First-principles data

[r²SCAN] Be3OsTc2 (space group P6_3/mmc, No. 194): magnetic moment = 0.00 Bohr magnetons per atom
[r²SCAN] Sn2OF5 (space group C2/m, No. 12): magnetic moment = 0.00 Bohr magnetons per atom
[r²SCAN+rVV10] Cs3BP2 (space group R-3m, No. 166): magnetic moment = 0.00 Bohr magnetons per atom
[PBE] YCo2Ge2 (space group I4/mmm): magnetic moment = 0.00 Bohr magnetons per atom
[r²SCAN] Zn3Ni3Zr3H2 (space group P-62m, No. 189): magnetic moment = 0.00 Bohr magnetons per atom
[PBE] rhombohedral zinc thioindate (space group R3m, No. 160): magnetic moment = 0.00 Bohr magnetons per atom
[r²SCAN+rVV10] Na8O7H4 (space group C2/m, No. 12): magnetic moment = 0.00 Bohr magnetons per atom
[PBE] Zr2F7 (space group P21/m): magnetic moment = 0.00 Bohr magnetons per atom
[r²SCAN] Pa2InBa2CsO9 (space group P-3m1, No. 164): magnetic moment = 0.00 Bohr magnetons per atom
[r²SCAN+rVV10] Be3MgKN3 (space group P-31m, No. 162): magnetic moment = 0.00 Bohr magnetons per atom
[r²SCAN] ilmenite AgSbO3 (space group R-3): magnetic moment = 0.00 Bohr magnetons per atom
[r²SCAN+U] BaLaCuFeO5 (space group Pmm2): magnetic moment = 0.00 Bohr magnetons per atom
[r²SCAN+U] CrPdF6 (space group P-1, No. 2): magnetic moment = 0.00 Bohr magnetons per atom
[r²SCAN] PtCsBr3 (space group Pm-3m, No. 221): magnetic moment = 0.00 Bohr magnetons per atom
[r²SCAN] Sn4LiRb3 (space group P2_1, No. 4): magnetic moment = 0.00 Bohr magnetons per atom
[PBE] Nb2As (space group P63/mmc): magnetic moment = 0.00 Bohr magnetons per atom